At the r2SCAN level, TcP3 (space group Pnma) shows a static k value of 30.2.

According to r2SCAN + spin-orbit coupling, Cu2GeS3 (space group Imm2) (remark: The undoped crystal's own electrons and holes change the coefficient by 10 μV/K or more up to 10²⁰ per cm³ at 300 K, up to 10²⁰ at 600 K and up to 10²¹ at 900 K, and the second set's often at heavier doping and lower temperature too. Those values, of which some even have their sign reversed, hang on the overlap, and on giving electrons and holes the same relaxation time. r2SCAN can close a real gap. HSE06 gives these bands a gap of 0.65 eV) has an intrinsic Seebeck coefficient at room temperature of -6 uV/K, an intrinsic Seebeck coefficient at 600 K of -39 uV/K and an intrinsic Seebeck coefficient at 900 K of -50 uV/K.

According to r2SCAN, Gd3YO6 (space group R-3) (remark: without LO-TO splitting) has a maximum zone-center phonon frequency (no LO-TO splitting) of 605 cm^-1.

At the r2SCAN level, MnAlGe (space group Pnma) shows an average phonon frequency of the Mn atoms of 181 cm^-1, an average phonon frequency of the Al atoms of 250 cm^-1 and an average phonon frequency of the Ge atoms of 149 cm^-1.

At the r2SCAN level, TeS2 (space group C2) shows a powder d_eff of 105 pm/V, a d_max for E(2ω) ∥ E(ω) of 201 pm/V and a Miller coefficient of 0.209 pm/V.

According to r2SCAN, CuPtRhS4 (space group Imma) has a centre of the most intense infrared absorption band of 362 cm^-1, a maximum IR mode intensity of 61.3 km/mol, an IR intensity summed over all modes of 225 km/mol and a highest polar LO phonon frequency of 380 cm^-1.

At the r2SCAN+rVV10 level, Ba2Sr2As2O (space group I4/mmm) shows an E_f of -1.91 eV atom⁻¹.

According to r2SCAN + spin-orbit coupling, Ba2Cu2TeSF2 (space group P4mm) has a Sa (undoped, 900 K) of -320 uV/K and an intrinsic Seebeck coefficient along the c axis at 900 K of -917 uV/K.

At the r2SCAN level, HP2-SiS2 shows a highest polar LO phonon frequency of 626 cm^-1.

At the r2SCAN + spin-orbit coupling level, Ba2Ca2Sb2O (space group I4/mmm) (remark: The undoped crystal's own electrons and holes change the coefficient by 10 μV/K or more up to 10¹⁸ per cm³ at 600 K and up to 10¹⁹ at 900 K, and the second set's often at heavier doping and lower temperature too. Those values hang on the gap, and on giving electrons and holes the same relaxation time. r2SCAN usually makes a gap too narrow. HSE06 gives these bands a gap of 0.72 eV) shows an intrinsic Seebeck coefficient at room temperature of -51 uV/K, an intrinsic Seebeck coefficient at 600 K of -41 uV/K and an intrinsic Seebeck coefficient at 900 K of -45 uV/K.

At the HSE06 + spin-orbit coupling level, p-type carriers in ordered Cd0.5Zn0.5O (space group Pna21) shows a Seebeck coefficient α for a doping density of 1e+18/cm³ at 900 K of 787 uV/K, a Seebeck coefficient α for a doping density of 1e+19/cm³ at 900 K of 589 uV/K, a Seebeck coefficient α for a doping density of 1e+20/cm³ at 900 K of 392 uV/K and a Seebeck coefficient α for a doping density of 1e+21/cm³ at 900 K of 204 uV/K.

According to r2SCAN, MgSiAsP (space group Cc) (at 300 K) has a lattice thermal conductivity κL of an individual 100 nm crystallite along the a axis of 7.5 W/(m·K), a phonon thermal conductivity in the b direction inside one 100 nm grain of 6.8 W/(m·K) and a lattice thermal conductivity along the c axis within a single 100 nm grain of 7.0 W/(m·K).